First-principles data

CuRhSe4 (C2/m) by DFT (r2SCAN) -> bare intraband plasma frequency ħω_p 2.66 eV, minimum Drude plasma frequency over polarization directions 1.96 eV, ħω of the lowest plasmon 20.31 eV, localised surface plasmon Q factor (−ε_1/ε_2) for 633 nm light 0.21, solar absorptivity of the opaque material 42 %, daylight transmission at 10 nm thickness 22 %